DFT results

We ran TPSS on monoclinic ordered WTe1.75Se0.25 (space group Cm, #8) and found that its m_e* is 0.63 mₑ.
When Rb2SBr4 (space group I4/mmm) (+3% shear strain between [100] and [001]) is calculated with PBEsol+D3 (remark: doubtful), the m_e* is 0.60 mₑ.
We ran GGA-PBEsol on orthorhombic RbLi2BrCl2 (space group Immm, #71) (+1.6% uniaxial strain along [010]) and found that its m_e* is 0.39 mₑ.
When tetragonal Ca2MoO5 (space group I4mm, #107) is calculated with r²SCAN (remark: doubtful), the m_e* is 4.29 mₑ.
We ran r²SCAN+D3(BJ) on triclinic CH3N3O2S (space group P-1, #2) (+3% uniaxial strain along [001], other dimensions held) (remark: doubtful) and found that its m_e* is 4.71 mₑ.
We ran HSE on monoclinic NaSnF2Br (space group P21/m, #11) (on the lattice of NaSnF2Cl) and found that its m_e* is 0.65 mₑ.
We ran r²SCAN on rhombohedral LiGeP (space group R3m, #160) and found that its m_e* is 0.30 mₑ.
We ran HSE06+D3 on triclinic C22H24S2 (space group P-1, #2) (at 1.5 GPa) (remark: doubtful) and found that its m_e* is 4.44 mₑ.
We ran SG4 on monoclinic C3H9ClSi (space group P21/m, #11) (+2% biaxial strain in the (100) plane) and found that its m_e* is 0.57 mₑ.
When rhombohedral Ga4In3N7 (space group R3m, #160) is calculated with GGA-PBEsol, the m_e* is 0.23 mₑ.
We ran AM05 on LaInS2 (space group R-3m) (at 0.5 GPa) and found that its m_e* is 1.22 mₑ.
When monoclinic K3Ba6SbP2O3 (space group C2/m, #12) is calculated with HSE, the m_e* is 0.26 mₑ.
When rhombohedral ordered Ge1.5Si1.5N4 (space group R3, #146) is calculated with GGA-PBEsol, the m_e* is 0.36 mₑ.
We ran r²SCAN on rhombohedral ScCr2AlO6 (space group R3, #146) and found that its m_e* is 2.22 mₑ.
We ran MGGAC on SeS (space group P1) and found that its m_e* is 0.95 mₑ.
We ran HSE on hexagonal CsSrCO3F (space group P-6m2, #187) (-1% biaxial strain in the (11-20) plane) and found that its m_e* is 0.52 mₑ.
We ran TASK on ilmenite-type calcium stannate (-4.5% biaxial strain in the (0001) plane) and found that its m_e* is 0.50 mₑ.
We ran SOGGA on Ga4Al3As7 (space group R3) (at 6 GPa) and found that its m_e* is 0.31 mₑ.
We ran BEEF-vdW on monoclinic CCl3F3Si (space group C2/m, #12) (at 2 GPa) and found that its m_e* is 2.10 mₑ.
We ran revTPSS on monoclinic InScGe2O7 (space group C2, #5) and found that its m_e* is 0.36 mₑ.
We ran HSE on orthorhombic MgHg2ZnTe4 (space group Pmm2, #25) and found that its m_e* is 0.08 mₑ.
We ran rVV10 on monoclinic C4H5ClN2O4 (space group P21/c, #14) (at 4.5 GPa) and found that its m_e* is 2.61 mₑ.
We ran DFT-LDA on Si (space group C2/m) (+2.4% biaxial strain in the (010) plane) and found that its m_e* is 0.27 mₑ. When unstrained Si (phase not stated) is measured, the electron mass is 0.19 m_e (light electrons (smaller of two masses)).
When tetragonal BaAl2TiO6 (space group P4/mmm, #123) is calculated with GGA-PBEsol, the m_e* is 0.92 mₑ.